Al2Ga2MgO8Zn (space group #44), neutral Mg_Ga defect, 28-atom host supercell by HSE06 hybrid DFT => calculated widest gap near the Fermi level 4.963 eV, calculated gap between filled and empty levels 0.000 eV, net spin moment of the cell 1 μB, largest spin moment on one atom 0.212 μB
Au2CuIn (space group I4/mmm), (100) surface, 8.3 Å film by r2SCAN meta-GGA => surface energy 0.86 J/m2
Zr4CoPt (space group I422), (100) surface, 13.0 Å film by DFT (PBEsol) => work function 3.14 eV
Fe4Ir7Ni (space group #164) by PET-OMat-S (machine-learned potential) => shear modulus (Hill average) 159.8 GPa, Young's modulus (Hill average) 355.9 GPa, elastic constant C11 387.8 GPa, elastic constant C12 20.92 GPa, elastic constant C13 33.54 GPa, elastic constant C33 431.7 GPa
Hf2PtS3Se3 (space group #8) by MACE-MPA-0+D3(BJ) (machine-learned potential) (remark: without LO-TO splitting) => highest zone-center phonon frequency 304 cm-1
Al8La3Sr (space group #156), Zn_Al defect (site 1 of 4), 1 out of 24 by PET-OMAD-S (machine-learned potential) => substitution energy 0.00 eV
Ba2As (space group Fm-3m) by HSE06 hybrid DFT (remark: doubtful: it includes the strain energy of another functional's geometry) => formation energy -1.02 eV/atom
Ga4BAs4Sb (space group R3m), (11-20) surface, 5.9 Å film by HSE06 hybrid DFT => ionization energy 5.09 eV